{"compound": "Co2Cu3", "space_group": "R-3m", "system": "+3% biaxial strain in the (0001) plane", "method": "EAM (force field)", "atomic volume [Å^3/atom]": 12.0}
{"compound": "SrZrC2I2", "space_group": "#8", "system": "+2.4% (001) biaxial strain, out-of-plane dimension fixed", "method": "PBE+D3(BJ)", "⟨dNN⟩ [angstrom]": 2.287, "shortest Zr–neighbor distance in the first coordination shell [angstrom]": 2.203, "maximum first-shell bond length around zirconium [angstrom]": 2.696}